Simulation summary

Within LDA, a N-on-C substitution in alpha-YC2 (1 in 16) is found to have a density of states within about 0.4 eV of the Fermi energy of 0.263 states/eV per atom.
ordered Hf0.75Zr0.25P [P3m1] was studied in r2SCAN, where its density of states within about 0.4 eV of the Fermi energy equals 0.267 states/eV per atom.
Gd substituting for In (site 1 of 2) in In3Te4 [R-3m] (1 in 12) was studied in r2SCAN+D3(BJ) (remark: doubtful), where its density of states within about 0.4 eV of the Fermi energy equals 0.242 states/eV per atom.
Within r2SCAN, a Fe-on-Ir substitution in intermetallic Zr3Ti2Ir3 [P6_3/mcm] (8.33% Fe) is found to have a density of states within about 0.4 eV of the Fermi energy of 0.942 states/eV per atom.
As substituting for Cu in Cu [Fm-3m] (1 in 27) was studied in N12 (remark: doubtful), where its density of states within about 0.4 eV of the Fermi energy equals 0.298 states/eV per atom.
lanthanum copper zinc silicide (La2CuZnSi2) [P-6m2] was studied in HSE06, where its density of states within about 0.4 eV of the Fermi energy equals 0.534 states/eV per atom.
Within rMS-RPBEl, a Sb-on-Sn substitution in intermetallic Ti2Sn [P6_3/mmc] (1 in 12) (remark: doubtful: the average over energy may be far from the value at the Fermi level itself, and can even change the other way) is found to have a density of states within about 0.4 eV of the Fermi energy of 0.888 states/eV per atom.
W3NbS6Se2 [P-6m2] was studied in rVV10, where its density of states within about 0.4 eV of the Fermi energy equals 0.237 states/eV per atom.
A Ga-on-Ge substitution in manganese germanide (Mn3Ge) [P6_3/mmc] (16.7% Ga) was studied in PBEsol (remark: doubtful), where its density of states within about 0.4 eV of the Fermi energy equals 1.268 states/eV per atom, its near-EF spin polarization equals 41.36 %, its net spin magnetic moment per cell equals 25.14 Bohr magnetons and its largest local magnetic moment (spin contribution) equals 1.430 Bohr magnetons.
Within vdW-DF2, intermetallic Cu11In9 [P2/m] is found to have a density of states within about 0.4 eV of the Fermi energy of 0.264 states/eV per atom.
W3As5Br [Cm] (far pair) was studied in r2SCAN, where its density of states within about 0.4 eV of the Fermi energy equals 0.464 states/eV per atom and its pairwise interaction energy ΔE_int (positive = repulsive) equals -0.381 eV.
Within r2SCAN, a Pb-on-Si substitution (4-fold site) in lanthanum platinum aluminum silicide (La2Pt4AlSi3) [C222] (1 in 9) is found to have a density of states within about 0.4 eV of the Fermi energy of 0.482 states/eV per atom.
A Na-on-Al substitution (site 2 of 3) in intermetallic FeAl6 [Cmcm] (1 in 24) was studied in HSE06, where its density of states within about 0.4 eV of the Fermi energy equals 0.207 states/eV per atom.
Within LDA, Re3S3Se2Te [Cm] is found to have a density of states within about 0.4 eV of the Fermi energy of 0.416 states/eV per atom.
A Pt-on-Ni substitution in intermetallic MnPdNiAu [I-4m2] (1 in 8) was studied in PBEsol, where its density of states within about 0.4 eV of the Fermi energy equals 0.893 states/eV per atom, its near-EF spin polarization equals -3.56 %, its net spin magnetic moment per cell equals 0.528 Bohr magnetons and its largest local magnetic moment (spin contribution) equals 3.762 Bohr magnetons.
Within EV93, a Br-on-S substitution (site 10 of 10) in tantalum tungsten sulfide (Ta2W3S10) [P1] (1 in 20) is found to have a density of states within about 0.4 eV of the Fermi energy of 0.287 states/eV per atom.
yttrium nickel selenide (Y5NiSe4) [I4/m] was studied in PBEsol, where its density of states within about 0.4 eV of the Fermi energy equals 0.609 states/eV per atom.
Within r2SCAN, intermetallic Ti3Ta2NbRu6 [P-3m1] is found to have a density of states within about 0.4 eV of the Fermi energy of 1.040 states/eV per atom.
Within r2SCAN, calcium platinum silicide (Ca2PtSi) [R3m] is found to have a density of states within about 0.4 eV of the Fermi energy of 0.616 states/eV per atom.
A neutral Mo-on-Ta antisite in Ta2MoN3 [P-6m2] (24-atom cell) was studied in LDA, where its density of states within about 0.4 eV of the Fermi energy equals 0.366 states/eV per atom.
A Li-on-Ga substitution in intermetallic ZrTiZnGa [I-4m2] (20% Li) was studied in rMS-RPBEl, where its density of states within about 0.4 eV of the Fermi energy equals 0.766 states/eV per atom.
intermetallic La2Ni3Ga2 [P2_1/m] was studied in MS-PBEl, where its density of states within about 0.4 eV of the Fermi energy equals 0.667 states/eV per atom.
Within PBEsol, a Si-on-Ag substitution in L12 AgPt3 (1 in 8) is found to have a density of states within about 0.4 eV of the Fermi energy of 0.843 states/eV per atom.
A neutral Sn monovacancy in rhodium tin antimonide (Rh6SnSb) [Fm-3m] (32-atom cell) was studied in WC, where its density of states within about 0.4 eV of the Fermi energy equals 1.108 states/eV per atom.
Within PBEsol, a Ta-on-Sr substitution (site 1 of 2) in Sr3SbO6 [R-3] (1 in 12) is found to have a density of states within about 0.4 eV of the Fermi energy of 0.441 states/eV per atom.
Within optB88-vdW, strontium iridium indium germanide (Sr2Ir4InGe3) [P-4m2] is found to have a density of states within about 0.4 eV of the Fermi energy of 0.448 states/eV per atom.
hafnium cobalt silicide (HfCoSi) [Pnma] was studied in r2SCAN+rVV10, where its density of states within about 0.4 eV of the Fermi energy equals 0.634 states/eV per atom.
Within LAK, a Hf-on-Zr substitution in ordered ZrSb0.5P0.5 [P6_3/mmc] (1 in 16) is found to have a density of states within about 0.4 eV of the Fermi energy of 0.278 states/eV per atom.
Within r2SCAN, In substituting for Mg (14-fold site) in Mg2Au4AgZn [P4/mmm] (1 in 8) is found to have a density of states within about 0.4 eV of the Fermi energy of 0.253 states/eV per atom.
Within HSE06, TiV3O6 [R3m] is found to have a density of states within about 0.4 eV of the Fermi energy of 0.321 states/eV per atom.
lanthanum yttrium scandium selenide (La3Y3ScSe8) [R-3m] was studied in PBEsol, where its density of states within about 0.4 eV of the Fermi energy equals 0.500 states/eV per atom.
Within r2SCAN+SOC, a neutral Sc monovacancy in intermetallic Mg2Sc3Pd3 [P6_3/mcm] (32-atom cell) is found to have a density of states within about 0.4 eV of the Fermi energy of 0.710 states/eV per atom.